Calculated properties

ordered Ga₀.₅Al₁.₅O₃ [No. 146], neutral Al vacancy (V_Al) (site 1 of 3), relative to the pure elements, supercell of 40 atoms
functional: MACE-MPA-0 (machine-learned potential)
formation energy: 11.93 eV

Bi₄CdCaO₁₂ [No. 6], neutral O vacancy (V_O) (site 2 of 8), relative to the pure elements, supercell of 36 atoms
functional: PBEsol
formation energy: 0.91 eV

Li7Pb2 [Cmmm], neutral Li vacancy (site 1 of 6), 36-atom cell, Pb-rich
functional: r²SCAN
formation energy: 0.24 eV

Pd₃Ca₂Ge [No. 166], neutral antisite Ca on the Ge sublattice (Ca_Ge), relative to the pure elements, supercell of 24 atoms
functional: PET-OMAD-S (machine-learned potential)
formation energy: 2.20 eV

Na₃H₆VO₇ [No. 146], neutral Na vacancy (Vac_Na), relative to the pure elements, supercell of 34 atoms
functional: PBEsol
remark: doubtful: it includes the strain energy of another functional's geometry
formation energy: 4.59 eV

In2GaAs3 [Cm], neutral In vacancy (site 3 of 4), 36-atom cell, from the pure elements
functional: vdW-DF
remark: doubtful: it includes the strain energy of another functional's geometry
formation energy: 2.21 eV

rock-salt KCl, neutral K interstitial (Kᵢ), 32-atom cell, Cl-rich growth conditions
functional: PBEsol
remark: doubtful: it includes the strain energy of another functional's geometry
formation energy: 6.04 eV

MgCdZn4O6 [P1], neutral F interstitial, 24-atom cell, from the pure elements
functional: PBE
formation energy: -0.16 eV

CoNi3Si8 [Pmmm], neutral Si vacancy (next to 4 Ni), 24-atom cell, from the pure elements
functional: PET-OMat-S (machine-learned potential)
formation energy: 1.35 eV

cuprite Cu₂O, neutral O interstitial (Oᵢ), 24-atom cell, Cu-rich growth conditions
functional: PBE
formation energy: 1.38 eV

Pd [No. 225], neutral vacancy (V_Pd), relative to the pure elements, supercell of 27 atoms
functional: PET-MAD-S 1.6 (machine-learned potential)
formation energy: 1.56 eV
experimental value: Pd (fcc, Fm-3m): vacancy formation energy 1.85 eV

CSi5 [P-6m2], neutral Si-on-C antisite, 36-atom cell, C-rich
functional: WC
remark: doubtful: it includes the strain energy of another functional's geometry
formation energy: -2.20 eV

MgPbSeTe [No. 160], neutral Te vacancy (V_Te), relative to the pure elements, supercell of 28 atoms
functional: r2SCAN+rVV10
remark: doubtful: it includes the strain energy of another functional's geometry
formation energy: 2.05 eV

AlInPAs [No. 160], neutral Al vacancy (V_Al), relative to the pure elements, supercell of 28 atoms
functional: PBE+D3(BJ)
remark: doubtful: it includes the strain energy of another functional's geometry
formation energy: 4.04 eV

GaAlNAs [R3m], neutral Al-on-Ga antisite, 28-atom cell, from the pure elements
functional: PET-OMAD-S (machine-learned potential)
formation energy: -0.62 eV

La3LuO6 [Cm], neutral La vacancy (site 3 of 3), 30-atom cell, from the pure elements
functional: r²SCAN
remark: doubtful: it includes the strain energy of another functional's geometry
formation energy: 12.73 eV

NiPS₃, neutral P vacancy (V_P) in a sheet, relative to the pure elements, supercell of 30 atoms
functional: r²SCAN
remark: doubtful
formation energy: -0.68 eV

Ba2ZrSnO6 [P4/mmm], neutral O vacancy (next to 2 Sn), 30-atom cell, from the pure elements
functional: PBEsol
formation energy: 4.51 eV

Ge11Si [P1], neutral Si-on-Ge antisite (site 3 of 11), 36-atom cell, Si-rich
functional: LAK
remark: doubtful: it includes the strain energy of another functional's geometry
formation energy: 0.00 eV

SiO₂ [No. 33], neutral O vacancy (V_O) (site 2 of 2), 24-atom cell, Si-rich growth conditions
functional: PBEsol
remark: doubtful: it includes the strain energy of another functional's geometry
formation energy: 0.98 eV

TiN [No. 194], neutral C in an interstitial position (Cᵢ), 36-atom cell, N-rich growth conditions
functional: PET-OMat-S (machine-learned potential)
formation energy: 5.04 eV

ordered CdS₀.₅Se₀.₅ [No. 166], neutral Se vacancy (V_Se), relative to the pure elements, supercell of 28 atoms
functional: PBEsol
formation energy: 1.50 eV

rutile SnO₂ [No. 136], neutral Sn vacancy (V_Sn), 24-atom cell, Sn-rich growth conditions
functional: PBEsol
formation energy: 12.56 eV

O3-NaScO2 [R-3m], neutral Sc vacancy, 28-atom cell, from the pure elements
functional: MACE-MPA-0+D3(BJ) (machine-learned potential)
formation energy: 13.42 eV